Simulation summary

When Mo1 N1 W1 in I4̄m2, no. 119 (on the lattice of TiMoN) is calculated with DFT-PBEsol, the mean distance to the nearest neighbour is 2.085 Å and the mean distance from the W site to its 3 nearest neighbours is 2.091 Å.
We ran DFT-r2SCAN on HfSiC2 in R3m (+2% uniaxial strain along [0001], other dimensions held) and found that its mean distance to the nearest neighbour is 1.984 Å, its shortest distance from Hf to its first shell of neighbours is 2.107 Å and its longest distance from Hf to its first shell of neighbours is 2.252 Å.
We ran DFT-PBEsol on Ga2 P1 Sb1 in P4̄m2, no. 115 (on the lattice of In2PSb) and found that its mean distance to the nearest neighbour is 2.645 Å and its mean distance from the Ga site to its 4 nearest neighbours is 2.687 Å.
We ran DFT-PBEsol on rocksalt LaS (-2.4% biaxial strain in the (001) plane, other dimensions held) and found that its mean distance to the nearest neighbour is 2.833 Å, its shortest distance from S to its first shell of neighbours is 2.833 Å and its longest distance from S to its first shell of neighbours is 2.903 Å.
We ran DFT-PBEsol on Ge1 Pt1 Zr1 in F4̄3m, no. 216 (-3% uniaxial strain along [110], other dimensions held) and found that its mean distance to the nearest neighbour is 2.613 Å, its shortest distance from Ge to its first shell of neighbours is 2.610 Å and its longest distance from Ge to its first shell of neighbours is 2.649 Å.
We ran DFT-r2SCAN on C2 Ta1 V1 in P6̄m2, no. 187 (on the lattice of TaNbC2) and found that its mean distance to the nearest neighbour is 2.134 Å and its mean distance from the V site to its 5 nearest neighbours is 2.166 Å.
When w-BN (-3.6% biaxial strain in the (10-10) plane, other dimensions held) is calculated with DFT-PBEsol, the mean distance to the nearest neighbour is 1.520 Å, the shortest distance from B to its first shell of neighbours is 1.520 Å and the longest distance from B to its first shell of neighbours is 1.543 Å.
When CuAu-ordered GaAlN₂ in P4̄m2, no. 115 (+1% biaxial strain in the (001) plane, other dimensions held) is calculated with DFT-PBEsol, the mean distance to the nearest neighbour is 1.922 Å, the shortest distance from Ga to its first shell of neighbours is 1.962 Å and the longest distance from Ga to its first shell of neighbours is 1.962 Å.
We ran DFT-PBEsol on C1 Hf1 N2 Zr2 in P3̄m1, no. 164 (on the lattice of HfNb2CN2) and found that its mean distance to the nearest neighbour is 2.205 Å and its mean distance from the Zr site to its 6 nearest neighbours is 2.245 Å.
When hcp Ag in P63/mmc (+3% uniaxial strain along [1-100], other dimensions held) is calculated with DFT-PBEsol, the mean distance to the nearest neighbour is 2.872 Å, the shortest distance from Ag to its first shell of neighbours is 2.872 Å and the longest distance from Ag to its first shell of neighbours is 2.936 Å.
When Na1 Nb1 S2 in P6₃/mmc, no. 194 (on the lattice of NaNbSe2) is calculated with DFT-PBEsol, the mean distance to the nearest neighbour is 2.654 Å and the mean distance from the S site to its 6 nearest neighbours is 2.768 Å.
We ran DFT-PBEsol on β-MoB₂ (+1.5% biaxial strain in the (0001) plane, other dimensions held) and found that its mean distance to the nearest neighbour is 1.948 Å, its shortest distance from Mo to its first shell of neighbours is 2.219 Å and its longest distance from Mo to its first shell of neighbours is 2.369 Å.
When C2 Ge1 W1 in R3m, no. 160 (on the lattice of WSiC2) is calculated with DFT-r2SCAN, the mean distance to the nearest neighbour is 1.947 Å and the mean distance from the Ge site to its 4 nearest neighbours is 1.921 Å.
When zinc-blende InP in F-43m (-1.5% biaxial strain in the (001) plane, other dimensions held) is calculated with DFT-PBEsol, the mean distance to the nearest neighbour is 2.521 Å, the shortest distance from In to its first shell of neighbours is 2.521 Å and the longest distance from In to its first shell of neighbours is 2.521 Å.
We ran DFT-PBEsol on Os1 Ti1 in Pm3̄m, no. 221 (on the lattice of HfOs) and found that its mean distance to the nearest neighbour is 2.788 Å and its mean distance from the Ti site to its 8 nearest neighbours is 2.788 Å.
We ran DFT-PBEsol on Mo1 Ru1 in R3̄m, no. 166 (on the lattice of RuRh) and found that its mean distance to the nearest neighbour is 2.660 Å and its mean distance from the Mo site to its 12 nearest neighbours is 2.667 Å.
We ran DFT-PBEsol on In1 Pt3 in Pm3̄m, no. 221 (on the lattice of Ag3In) and found that its mean distance to the nearest neighbour is 2.926 Å and its mean distance from the Pt site to its 12 nearest neighbours is 2.926 Å.
We ran DFT-PBEsol on Al2 Li3 in R3̄m, no. 166 (on the lattice of Li3In2) and found that its mean distance to the nearest neighbour is 2.829 Å and its mean distance from the Al site to its 14 nearest neighbours is 3.064 Å.
When cubic BAs (-2.25% uniaxial strain along [110], other dimensions held) is calculated with DFT-PBEsol, the mean distance to the nearest neighbour is 2.044 Å, the shortest distance from B to its first shell of neighbours is 2.044 Å and the longest distance from B to its first shell of neighbours is 2.062 Å.
When KLiSe in P4/nmm (on the lattice of KLiTe) is calculated with DFT-PBEsol, the mean distance to the nearest neighbour is 2.969 Å and the mean distance from the Se site to its 4 nearest neighbours is 2.751 Å.
We ran DFT-PBEsol on Se1 Te1 Zn2 in P4̄m2, no. 115 (-3.6% biaxial strain in the (001) plane, other dimensions held) and found that its mean distance to the nearest neighbour is 2.442 Å, its shortest distance from Se to its first shell of neighbours is 2.408 Å and its longest distance from Se to its first shell of neighbours is 2.408 Å.
We ran DFT-PBEsol on Al1 Ga1 Na1 in P4/nmm, no. 129 (on the lattice of NaAlSi) and found that its mean distance to the nearest neighbour is 2.767 Å and its mean distance from the Ga site to its 4 nearest neighbours is 2.647 Å.
When C1 N1 Na1 O1 in R3m, no. 160 (+2% biaxial strain in the (0001) plane, other dimensions held) is calculated with DFT-r2SCAN, the mean distance to the nearest neighbour is 1.511 Å, the shortest distance from N to its first shell of neighbours is 1.187 Å and the longest distance from N to its first shell of neighbours is 1.187 Å.
We ran DFT-PBEsol on Pb1 Se1 in Fm3̄m, no. 225 (on the lattice of BaSe) and found that its mean distance to the nearest neighbour is 3.275 Å and its mean distance from the Pb site to its 6 nearest neighbours is 3.275 Å.
We ran DFT-r2SCAN on beta-cristobalite SiO₂ in I4̄2d, no. 122 (+2.25% biaxial strain in the (001) plane, other dimensions held) and found that its mean distance to the nearest neighbour is 1.613 Å, its shortest distance from Si to its first shell of neighbours is 1.613 Å and its longest distance from Si to its first shell of neighbours is 1.613 Å.
When Si3 W2 in I4/mmm, no. 139 (on the lattice of W2Al3) is calculated with DFT-r2SCAN, the mean distance to the nearest neighbour is 2.692 Å and the mean distance from the Si site to its 10 nearest neighbours is 2.733 Å.
We ran DFT-PBEsol on Au in Fm-3m (+2% biaxial strain in the (001) plane, other dimensions held) and found that its mean distance to the nearest neighbour is 2.915 Å, its shortest distance from Au to its first shell of neighbours is 2.915 Å and its longest distance from Au to its first shell of neighbours is 2.944 Å.
We ran DFT-PBEsol on Al1 As3 Ga2 in I4̄m2, no. 119 and found that its mean distance to the nearest neighbour is 2.454 Å, its lattice constant a is 4.020 Å, its lattice constant c is 16.91 Å and its mean distance from the As site to its 4 nearest neighbours is 2.455 Å.
We ran DFT-PBEsol on C1 Hf2 Ru1 in P6₃/mmc, no. 194 (on the lattice of Ti2RuC) and found that its mean distance to the nearest neighbour is 2.255 Å and its mean distance from the Hf site to its 3 nearest neighbours is 2.140 Å.
We ran DFT-PBEsol on C1 Rh3 Y1 in Pm3̄m, no. 221 (on the lattice of YRh3B) and found that its mean distance to the nearest neighbour is 2.247 Å and its mean distance from the C site to its 6 nearest neighbours is 2.075 Å.
We ran DFT-PBEsol on Hg2 S1 Se1 in P3m1, no. 156 (on the lattice of Cd2SSe) and found that its mean distance to the nearest neighbour is 2.554 Å and its mean distance from the Hg site to its 4 nearest neighbours is 2.583 Å.
We ran DFT-PBEsol on BaAlGeH in P3m1 (+1.6% uniaxial strain along [0001], other dimensions held) and found that its mean distance to the nearest neighbour is 2.153 Å, its shortest distance from H to its first shell of neighbours is 1.745 Å and its longest distance from H to its first shell of neighbours is 1.745 Å.